SrNi6Ge4 [#187] by r2SCAN => 3d orbital population per Ni atom (occupied states) 8.9, occupied Ni 3d band centre relative to EF -2.11 eV, 4s orbital population per Ge atom (occupied states) 1.5, occupied Ge 4s band centre relative to EF -9.35 eV, 4p orbital population per Ge atom (occupied states) 3.1, occupied Ge 4p band centre relative to EF -3.96 eV
RbCdInF6 [#74] by r2SCAN shifted to the HSE06 gap => index of refraction for a-polarized light (589 nm) 1.43, index of refraction for b-polarized light (589 nm) 1.42, c-axis refractive index at 589 nm 1.43
CsGaTiO4 [#8] by r2SCAN => electron effective mass me* at 15° from the (001) normal 16 m₀, electron effective mass me* along the b direction 27 m₀, effective mass of electrons at an angle of 15° to the crystallographic a axis 34 m₀
CaLaGe3 [#63] by r2SCAN => wavelength of the dip in R(λ) 570 nm, reflectivity at the dip wavelength 43 %